DFT results

r²SCAN on HSE06 geometries run on orthorhombic HfO2 (#29), silicon dopant on a hafnium site neighboring a silicon dopant on a hafnium site (Si(Hf)–Si(Hf)), charge -1, spin 1/2, about C1 symmetry, nucleus: O with 1 Si at 1.65 Å and 2 Hf at 2.19 to 2.21 Å, 1.65 Å from the atom with the most spin (remark: this charge is never the stable one; the electron may be partly the host's own; in a test radical the isotropic part was over 25% off the all-electron value) finished: ¹⁷O A_iso = -73.5 MHz, anisotropic part b of the ¹⁷O hyperfine interaction (A∥ = a_iso + 2b) = -12.0 MHz